Crystal & Space group & System & observed & Theory & Remark & Result \\
\hline
BaGaGeH & P3m1 & (11-20) surface plane, 4.3 Å thick layer & - & DFT-r2SCAN & - & ionization energy 3.61 eV \\
NaBGeO$_{4}$ & I-4 & (100) surface plane, 4.8 Å thick layer & - & DFT-HSE06 & - & surface energy γ 0.47 J m⁻² \\
A15 V$_{3}$Al & - & aluminum-site iridium, sublattice concentration 1/8 & - & SOGGA & doubtful: it includes the strain energy of another functional's geometry & ΔE$_{sub}$ -1.88 eV \\
MoPt$_{2}$ & Immm & (110) surface plane, 13.5 Å thick layer & - & DFT (LDA) & doubtful: it includes the strain energy of another functional's geometry & surface energy γ 2.45 J m⁻² \\
SrGa2Al6 & P4/mmm & neutral Ga vacancy, 36-atom cell & - & WC & doubtful & density of states within about 0.4 eV of the Fermi energy 0.400 states/eV per atom \\
CaScPt2Al & I-4m2 & neutral Al-on-Sc antisite, 25-atom cell & - & r2SCAN+rVV10 & - & density of states within about 0.4 eV of the Fermi energy 0.497 states/eV per atom \\
Ag2CuZn3 & Cmmm & (010) surface, 6.3 Å film & - & DFT-HSE06 & - & workfunction 4.41 eV \\
rock-salt neptunium monoselenide & - & (001) surface plane, 11.4 Å thick layer & - & LDA+SOC & - & workfunction 3.28 eV \\
Hf$_{3}$Ta$_{3}$NbC$_{7}$ & P1 & neutral tantalum vacancy (site 3 of 3), 28-atom supercell, elemental reference states & - & r2SCAN+D3(BJ) & - & defect formation enthalpy ΔH$_{f}$ 6.27 eV \\
BiTe$_{2}$Br$_{4}$ & P-1 & tellurium-site antimony (site 2 of 2), sublattice concentration 1/8 & - & DFT (LDA) & doubtful: it includes the strain energy of another functional's geometry & ΔE$_{sub}$ 0.41 eV \\
NbFeB$_{4}$ & P6/mmm & neutral iron vacancy, simulation box of 24 atoms & - & DFT-PBEsol & - & density of states within about 0.4 eV of the Fermi energy 0.339 states/eV per atom \\
chalcopyrite copper gallium disulfide & - & copper-site lithium, sublattice concentration 1/10 & undoped CuGaS2 (chalcopyrite, I-42d): band gap 2.5 eV (298 K, direct) & r2SCANh & - & theoretical maximum gap around the Fermi energy 2.149 eV; theoretical HOMO-LUMO energy gap ΔE$_{HL}$ 2.149 eV \\
Sr$_{2}$Pt$_{3}$Sn & R-3m & neutral native platinum interstitial, simulation box of 24 atoms & - & DFT-PBEsol & - & density of states within about 0.4 eV of the Fermi energy 0.432 states/eV per atom \\
PtNi$_{3}$Cu$_{2}$Al$_{4}$ & P3m1 & (11-20) surface plane, 8.0 Å thick layer & - & DFT-HSE06 & - & density of states within about 0.2 eV of the Fermi energy 0.360 states/eV per atom \\
MgHf$_{2}$In$_{3}$ & Cmmm & (100) surface plane, 6.2 Å thick layer & - & BEEF-vdW & - & workfunction 4.22 eV \\
Hf$_{5}$Ru$_{4}$Zn & P4/mmm & - & - & HSEsol & - & theoretical energy gap 0.00 eV \\
Ca$_{2}$LaInSe$_{4}$ & P2/m & - & - & MACE-MPA-0+D3(BJ) (machine-learned potential) & - & volume per atom 27.6 Å3/atom \\
Sn$_{4}$Ge$_{6}$SiC & Cm & - & - & r2SCAN-L & doubtful: it includes the strain energy of another functional's geometry & E$_{f}$ 0.24 eV/atom \\
chromium diphosphide (CrP$_{2}$) & C2/m & (100) surface plane, 10.6 Å thick layer & - & HSE03 & - & theoretical energy gap 0.00 eV \\
KLi$_{2}$F$_{3}$ & I4/mmm & (100) surface plane, 3.8 Å thick layer & - & r2SCAN+D3(BJ) & - & surface energy γ 0.62 J m⁻² \\
WTi2Si2C5 & R3m & N substituting for C (site 3 of 5), 1 in 20 & - & PET-OMAD-S (machine-learned potential) & - & ΔE$_{sub}$ -3.01 eV \\
AgSe$_{2}$O$_{5}$ & P-1 & silver-site zinc, sublattice concentration 1/4 & - & r2SCAN+D3(BJ) & - & ΔE$_{sub}$ -2.63 eV \\
ordered Mg$_{0.5}$Cd$_{0.5}$S$_{0.75}$Te$_{0.25}$ & Cmmm & - & - & DFT-r2SCAN & - & lattice parameter along the a axis 7.841 Å; unit-cell parameter b 11.08 Å; c-axis lattice parameter 3.916 Å \\
TaTe3 & P21/m & neutral Te vacancy (site 5 of 6), 32-atom cell & - & r2SCAN+D3(BJ) & doubtful: the moment doesn't fit the electron count, so bands are partly filled on this k-mesh & net magnetic moment of the simulation cell (spin only) 1.292 μB; largest atomic spin magnetic moment 0.316 μB \\